Simulation summary

B2 MgPd by r2SCAN → mean density of states in a window of roughly ±0.2 eV centred on E$_{F}$ 0.427 states/eV per atom, average Fermi velocity 8.364 10⁵ m/s, Drude ħω_p (rms average over x, y and z) 7.850 eV, ρ$_{0λ}$ averaged over transport directions 8.020 10⁻¹⁶ Ω m²
cubic AgAl [P2$_{1}$3, cubic] by LDA (VWN) → mean density of states in a window of roughly ±0.2 eV centred on E$_{F}$ 0.245 states/eV per atom
trigonal TiCuAl$_{2}$ [P3m1, trigonal] by rev-vdW-DF2 → mean density of states in a window of roughly ±0.2 eV centred on E$_{F}$ 0.733 states/eV per atom
RuIr [R-3m] by PBE → mean density of states in a window of roughly ±0.2 eV centred on E$_{F}$ 0.940 states/eV per atom, average Fermi velocity 6.787 10⁵ m/s
tetragonal NaAlGa [P4/nmm, tetragonal] by PBE → mean density of states in a window of roughly ±0.2 eV centred on E$_{F}$ 0.381 states/eV per atom
rutile RuO$_{2}$, at 6 GPa by WC → mean density of states in a window of roughly ±0.2 eV centred on E$_{F}$ 0.538 states/eV per atom
cubic MgSr [Pm-3m, cubic] by r2SCAN → mean density of states in a window of roughly ±0.2 eV centred on E$_{F}$ 0.845 states/eV per atom, average Fermi velocity 5.215 10⁵ m/s
HfAl2 [I4/mmm] by PW91 → mean density of states in a window of roughly ±0.2 eV centred on E$_{F}$ 0.440 states/eV per atom, average Fermi velocity 5.703 10⁵ m/s